Computed values

1. chromium tungsten molybdenum nitride Cr3WMo2N6 [Cm], -2% [010] uniaxial strain: SevenNet-l3i5 (machine-learned potential) elastic strain energy 3.967 meV atom⁻¹, applied uniaxial stress (σ > 0 for tension) -7.163 GPa
2. Zn3S2Se [C222], +2.4% strain along the [010] axis, no transverse cell relaxation: Stillinger-Weber (force field) (remark: doubtful: it relaxed to a cell whose proportions differ from the given one's by over 8%) elastic strain energy 2.617 meV atom⁻¹, applied uniaxial stress (σ > 0 for tension) 1.651 GPa
3. SrBaHf2O6 [P4/mmm], +0.8% biaxial strain in the (110) plane: CHGNet 0.3.0 (machine-learned potential) elastic strain energy 1.578 meV atom⁻¹, average in-plane stress (tensile positive) 2.135 GPa
4. HZO [Pc], (001) biaxial strain, ε = -4.5%: DFT (PBEsol) elastic strain energy 72.56 meV atom⁻¹, average in-plane stress (tensile positive) -24.03 GPa
5. Hf2GeSiO8 [I-4], (110) biaxial strain, ε = +3%: DFT (PBE) (remark: doubtful) elastic strain energy 19.55 meV atom⁻¹
6. Ge3Si7 [R3m], (010) biaxial strain, ε∥ = +1.6%, ε⊥ = 0: DFT (PBEsol) elastic strain energy 6.900 meV atom⁻¹, average in-plane stress (tensile positive) 3.219 GPa
7. lithium calcium cadmium germanide Li4CaCdGe2 [R-3m], (0001) biaxial strain, ε = +1%: SevenNet-0 (machine-learned potential) elastic strain energy 0.810 meV atom⁻¹, average in-plane stress (tensile positive) 0.722 GPa
8. HfTiTa2Nb2C6 [P3m1], +2.4% [0001] uniaxial strain: PET-OMat-S (machine-learned potential) elastic strain energy 7.503 meV atom⁻¹, applied uniaxial stress (σ > 0 for tension) 8.912 GPa
9. InGa5PAs5 [Cm], (010) biaxial strain, ε∥ = +3%, ε⊥ = 0: GFN1-xTB (tight binding) elastic strain energy 18.32 meV atom⁻¹, average in-plane stress (tensile positive) 3.820 GPa
10. anatase TiO2 [I41/amd], +1.6% biaxial strain in the (100) plane: GFN1-xTB (tight binding) elastic strain energy 1.745 meV atom⁻¹, average in-plane stress (tensile positive) 1.647 GPa
11. gallium aluminum nitride GaAl2N3 [Cmc21], sheared by +3% between the [010] and [100] axes: CHGNet 0.3.0 (machine-learned potential) elastic strain energy 2.077 meV atom⁻¹, τ 2.068 GPa
12. hafnium germanate [Cmmm], sheared by +1.8% between the [001] and [100] axes: DFT (PBE) elastic strain energy 1.694 meV atom⁻¹, τ 2.654 GPa
13. Cd2SSe [Pm], -0.5% uniaxial strain along [100]: Stillinger-Weber (force field) elastic strain energy 0.182 meV atom⁻¹, applied uniaxial stress (σ > 0 for tension) -0.455 GPa
14. GaAl3N4 [Pm], +2.25% biaxial strain in the (001) plane, other dimensions held: SevenNet-0 (machine-learned potential) elastic strain energy 14.67 meV atom⁻¹, average in-plane stress (tensile positive) 9.230 GPa
15. cesium lead tin bromide Cs2PbSnBr6 [P4/mmm], (110) biaxial strain, ε∥ = +2.4%, ε⊥ = 0: DFT (PBE) elastic strain energy 6.089 meV atom⁻¹, average in-plane stress (tensile positive) 0.912 GPa
16. MoSSe, 2D form, in-plane εxx = εyy = -3%: PET-OMat-S (machine-learned potential) elastic strain energy 23.93 meV atom⁻¹, average in-plane stress (tensile positive) -4.381 N/m
17. In3BAs4 [Pm], +3% uniaxial strain along [010]: PET-OMat-S (machine-learned potential) elastic strain energy 4.366 meV atom⁻¹, applied uniaxial stress (σ > 0 for tension) 1.865 GPa
18. tantalum pentoxide [Pbam], (010) biaxial strain, ε∥ = +2.4%, ε⊥ = 0: DFT (PBE) elastic strain energy 3.159 meV atom⁻¹, average in-plane stress (tensile positive) 1.054 GPa
19. L12 AgAu3 [Pm-3m], (001) biaxial strain, ε = +1%: SevenNet-l3i5 (machine-learned potential) elastic strain energy 0.693 meV atom⁻¹, average in-plane stress (tensile positive) 0.594 GPa
20. GeSiO4 [C2], (001) biaxial strain, ε∥ = +1.5%, ε⊥ = 0: PET-MAD-S 1.6 (machine-learned potential) elastic strain energy 1.573 meV atom⁻¹, average in-plane stress (tensile positive) 1.082 GPa
21. tantalum niobium nitride TaNb3N4 [P-6m2], (0001) biaxial strain, ε∥ = +1.5%, ε⊥ = 0: PET-OMAD-S (machine-learned potential) elastic strain energy 9.991 meV atom⁻¹, average in-plane stress (tensile positive) 9.655 GPa
22. InGaAsSb [P3m1], -3.6% biaxial strain in the (0001) plane: MACE-MPA-0 (machine-learned potential) elastic strain energy 22.94 meV atom⁻¹, average in-plane stress (tensile positive) -3.424 GPa
23. zirconium nitride [P63/mmc], +1% [0001] uniaxial strain: SevenNet-l3i5 (machine-learned potential) elastic strain energy 1.465 meV atom⁻¹, applied uniaxial stress (σ > 0 for tension) 3.822 GPa
24. Ge2SiN4 [Cc], -4.5% biaxial strain in the (010) plane, other dimensions held: DFT (PBEsol) (remark: doubtful) elastic strain energy 77.46 meV atom⁻¹
25. GeBi2Te4 [R-3m], (0001) biaxial strain, ε = -3%: GFN1-xTB (tight binding) elastic strain energy 10.00 meV atom⁻¹, average in-plane stress (tensile positive) -1.919 GPa
26. Mg10GeBi [C2], +0.8% biaxial strain in the (001) plane: DFT-LDA (remark: doubtful) elastic strain energy 0.714 meV atom⁻¹
27. wurtzite lithium fluoride, (11-20) biaxial strain, ε = -1%: CHGNet 0.3.0 (machine-learned potential) elastic strain energy 0.268 meV atom⁻¹, average in-plane stress (tensile positive) -0.416 GPa
28. niobium molybdenum nitride Nb3MoN4 [Pmm2], +4.5% strain along the [010] axis, no transverse cell relaxation: PET-OMat-S (machine-learned potential) elastic strain energy 42.10 meV atom⁻¹, applied uniaxial stress (σ > 0 for tension) 26.30 GPa
29. Co4GeSi3 [R3], (10-10) biaxial strain, ε = -2.4%: MACE-MPA-0 (machine-learned potential) elastic strain energy 18.45 meV atom⁻¹, average in-plane stress (tensile positive) -11.43 GPa
30. Cd3STe2 [Cm], (001) biaxial strain, ε = -2.4%: Stillinger-Weber (force field) elastic strain energy 10.09 meV atom⁻¹, average in-plane stress (tensile positive) -2.206 GPa
31. PtNi3GeSi3 [Pm], (001) biaxial strain, ε = +1.6%: SevenNet-0 (machine-learned potential) elastic strain energy 3.140 meV atom⁻¹, average in-plane stress (tensile positive) 2.300 GPa
32. bismuth antimonide Bi5Sb3 [R3m], -0.8% [11-20] uniaxial strain: r2SCAN meta-GGA elastic strain energy 0.367 meV atom⁻¹, applied uniaxial stress (σ > 0 for tension) -0.449 GPa